Computed values

Formula; Space group; System; Method; Remark; Calculated band gap [eV]; measured
PdHgO2; P21/c, no. 14; -; DD-r²SCANH with spin-orbit coupling; -; 2.16; -
SrLu2Hf4S12; P-31m; -; DFT (r2SCAN); -; 2.08; -
Al2Be3ZnAg2Te8; P-4, no. 81; -; hybrid DFT (HSE06); -; 2.20; -
Ca2NbO4F; Pnma; -; hybrid DFT (HSE06); -; 5.08; -
K40Cu8PtO16Se7; I4/mmm; -; HSEsol; -; 2.70; -
HfSb; P213, no. 198; -; DFT (r2SCAN); -; 0.00; -
ordered Ba0.125Ca0.875NbF6; P1, no. 1; -; DFT (r2SCAN); -; 0.73; -
Ti6Mg22O27; Cmmm, no. 65; -; hybrid DFT (HSE06); -; 0.00; -
LiMgScNb6O11; P3m1; -; DFT (r2SCAN); -; 0.42; -
PbTe15S8O56; P1, no. 1; spin-restricted; r²SCAN+rVV10; -; 1.81; -
Al5In4As9; I-4m2, no. 119; -; DD-r²SCANH with spin-orbit coupling; -; 1.72; -
ordered Sn0.125Ge0.75Si0.125; I-42m, no. 121; -; r²SCAN+rVV10; -; 0.21; -
Al6GaZn8Ni13CoTi; Amm2, no. 38; -; DFT (r2SCAN); -; 0.00; -
BaBiO3 (barium bismuth oxide); P21/c, no. 14; -; hybrid DFT (HSE06); -; 0.99; -
V3InO9; P-6c2, no. 188; -; DFT (r2SCAN); -; 3.15; -
W2Al3Bi3Se13; P312, no. 149; -; HSE06+D3; -; 1.18; -
BiAlB2O6; C2, no. 5; -; hybrid DFT (HSE06); -; 5.57; -
Cd2Li4As2S; P-3m1, no. 164; -; r²SCAN+rVV10; -; 1.32; -
ScAlO3; R3c; -; DD-RSH-CAM; -; 8.44; -
Tl2Ho5InAs8O32; Pmm2, no. 25; -; hybrid DFT (HSE06); 4f levels left out; 3.91; -
Ti2HfSc2RbN6; P-3m1, no. 164; -; DFT (r2SCAN); -; 0.00; -
HoPb2NaO6; Pmc21, no. 26; -; DFT (r2SCAN); 4f levels left out; 1.15; -
Fe2TiO4; Fd-3m; -; hybrid DFT (HSE06); -; 2.80; band gap 2.2 eV
α′-digallium trisulfide; Cc, no. 9; -; HSEsol; -; 2.95; band gap 3.4 eV